| compound | symmetry | system | theory | remark | result |
|---|---|---|---|---|---|
| adsorbate-free monoclinic HfO2(-111) | - | recoil ejection of O from the surface, single trajectory, O bonded to 4 Hf atoms of the slab and 1.94 Å lower than the highest atom, given 13.7 eV of kinetic energy along the outward normal, 1.31 nm² supercell, T = 0 K | r2SCAN molecular dynamics | - | rise of the O (at 41.61 fs) 3.53 Å; rise of the O (at 51.84 fs) 4.03 Å; rise of the O (at 63.24 fs) 4.52 Å; rise of the O (at 75.54 fs) 5.00 Å |
| single Pt adatom on 1.5% biaxially tensile-strained W(110) | - | - | r2SCAN+rVV10 | this method missed its lab check on metal adatoms | adsorption energy from the free atom (negative if bound) -6.976 eV |
| Rh in place of one W atom 1.2 Å below the Si-terminated tetragonal WSi2(112) surface | - | - | rev-vdW-DF2 | - | height of Rh above the clean surface's top atoms -1.40 Å; displacement of Rh from the lattice site 0.19 Å; distance from Rh to the nearest Si 2.45 Å; Bader charge of Rh -0.88 e; largest displacement of a host atom 0.21 Å |
| WO2Cl2 + H2O2 → WO2(OOH)Cl + HCl (gas-phase protonolysis) | - | - | PW6B95-D3(BJ)//ωB97X-D3(BJ) | the same calculation in ωB97M-V missed its lab check on transition metals' reaction enthalpies | reaction enthalpy at 298 K 11.7 kJ/mol |
| cubic niobium carbide | Fm-3m | vacancy-mediated Na diffusion, substitutional on the Nb site, paired with V_Nb | r²SCAN | - | Bader charge of Na (at the transition state) 0.80 e; magnetic moment of Na (at the transition state) 0 μB; relaxation volume (at the transition state) 4.9 Å³; shortest Na-C distance (at the transition state) 2.30 Å; shortest Na-Nb distance (at the transition state) 2.97 Å |
| amorphous InGaZnO_x (In/Ga/Zn molar ratio 1/1/4) | - | H atom (of a hydroxyl; nearest O at 1.002 and 1.59 Å; its O has Zn at 2.04 Å (which has 5 O), Zn at 2.04 Å (4 O), Zn at 2.09 Å (4 O)) at interstitial H (charge -1; as a hydroxyl; nearest metals Zn at 2.3 Å, Zn at 2.5 Å, Zn at 2.5 Å, Zn at 2.6 Å and Ga at 2.9 Å) | LAK on r2SCAN geometries | such values missed their lab check, which had only other elements; a learned potential made the glass; it may ionize in a larger cell; metals trap two of the electrons, and in HSE06 such forms are almost never as stable as charge +1; includes a lasting rearrangement of the glass | quadrupole coupling C_Q of ²H 0.182 MHz; field-gradient asymmetry η 0.06 |
| the aqueous oxidation of the Si-H bond of Si-H at a corner of a ten-atom cage cut from silicon and capped with H, as on a (111) face (a cluster model of silicon) by H2O2 with NH3 | - | 3 further explicit waters, etchant at 1 mol/L, its parts already together, multistep oxidation | ωB97M-V/C-PCM//B3LYP-D4 | this method missed its lab check | Gibbs energy of the reactant complex relative to the separated reactants (25 °C) 36.4 kJ/mol; Gibbs energy of the first transition state relative to the separated reactants (Si-O forms, 25 °C) 69.9 kJ/mol; Gibbs energy of the intermediate relative to the separated reactants (adduct, 25 °C) 63.0 kJ/mol; Gibbs energy of the product complex relative to the separated reactants (25 °C) -373.4 kJ/mol |
| F adsorbed on clean Si(111)-2×2 (adatom and rest-atom structure), 11.7 atoms/nm² | - | periodic surface cell, 1.53 nm² in area | r2SCAN+rVV10 | a rebuilt layer, which a real surface needn't reach; this method missed its lab check on level shifts | highest occupied level of the slab's upper half (relative to vacuum) -6.67 eV; lowest unoccupied level of the slab's upper half (relative to vacuum) -5.48 eV |
| reaction Cu(hfac)* + H* → Cu* + Hhfac* on Al/Cu-terminated η2-CuAl(001) (axes b < c < a) | - | Hhfac: hexafluoroacetylacetone (enol), hfac: hexafluoroacetylacetonate | r2SCAN+rVV10//rev-vdW-DF2 | this method puts whole depositions too far uphill | reaction energy (each species adsorbed separately) 0.61 eV |
| amorphous InGaZnO_x (In/Ga/Zn molar ratio 3/1/1) | - | O atom (bonded to 3 In; 3.81 Å from the defect) at an O vacancy holding one H (charge +1; as H on metal; the missing O was bonded to 4 In; nearest metals In at 2.1 Å, In at 2.2 Å, In at 2.6 Å, In at 2.6 Å and In at 3.7 Å) | LAK on r2SCAN geometries | such values missed their lab check; a learned potential made the glass | quadrupole coupling C_Q of ¹⁷O 5.00 MHz |
| niobium in place of an molybdenum atom in amorphous Mo2C | - | site-averaged | r²SCAN | not checked against measurements; a learned potential made the glass; sites were chosen for an easy hop of the host's atom | binding energy to a neighbouring Mo vacancy (positive if they attract) 0.13 eV; barrier to hop into a neighbouring Mo vacancy 0.82 eV; activation energy of the vacancy hop relative to Mo's own (barrier difference less binding) -0.36 eV |
| amorphous ternary oxide containing indium and zinc in a mole ratio of 1 to 1 | - | In atom (bonded to 5 O at 2.10 to 2.27 Å), defect-free, melt-quenched sample 7 | r²SCAN | such values missed their lab check, which had only other elements; a learned potential made the glass | quadrupole coupling C_Q of ¹¹⁵In -197 MHz; field-gradient asymmetry η 0.28 |
| triply charged cation [Ru(C6H18N4)(H2O)2]³⁺ in water | - | octahedral, doublet, ligand bound by 4 amine N; ligand, in any protonation state: triethylenetetramine | B3LYP-D4/C-PCM with 12 explicit outer waters | - | mean bond length from Ru to the ligand's amine N 2.102 Å; mean bond length from Ru to water 2.075 Å; number of hydrogen bonds donated to the outer waters 8; number of hydrogen bonds accepted from the outer waters 1 |
| hydrogen-covered AlN(0001) | - | neutral Sb atom on N's site, 3/4-monolayer H on the top-layer atoms, 1.00 nm² in-plane cell | r2SCAN+rVV10 | - | mean length of the Sb atom's bonds to the host (in the sixth atomic layer) 2.48 Å |
| wurtzite gallium nitride | - | Fe interstitial (Fe_i), net charge: +2, number of unpaired electrons: 4 | GGA-PBEsol | - | distance from Fe to N (the 3 nearest N) 1.91 Å; stretching force constant between Fe and N (the 3 nearest N) 9.2 eV/Å²; distance from Fe to Ga (the 3 nearest Ga) 2.38 Å; stretching force constant between Fe and Ga (the 3 nearest Ga) 7.5 eV/Å²; distance from Fe to Ga (the 4th to 6th nearest Ga) 2.49 Å; stretching force constant between Fe and Ga (the 4th to 6th nearest Ga) 4.9 eV/Å² |
| rhombohedral LaAlO3 | R-3c | Be on La's site | r²SCAN | - | distance from the Be atom to its nearest neighbour, O (charge +1) 1.66 Å; displacement of the Be atom from the lattice site (charge +1) 1.20 Å; distance from the Be atom to its nearest neighbour, O (charge 0) 1.56 Å; displacement of the Be atom from the lattice site (charge 0) 1.38 Å; distance from the Be atom to its nearest neighbour, O (charge -1) 1.57 Å; displacement of the Be atom from the lattice site (charge -1) 1.35 Å |